α-cristobalite SiO$_{2}$(101) surface with 4.9 single silanol groups per nm², loss peak (mostly the O-H stretch of OH bonded to Si) in the infrared difference spectrum (after less before, reacting groups only, field normal to the surface, 20 cm-1 line width) of the step O-SiMe3* + SiH(NMe2)3 → O-SiH(NMe2)2* + SiMe3(NMe2) (earlier: SiMe3(NMe2) binds at O-H and loses NMe2 as HNMe2), 1.6 nm² supercell
functional: r2SCAN+rVV10
remark: such values missed their lab check in r2SCAN+rVV10; the product may have lower forms
harmonic wavenumber: 3783 cm-1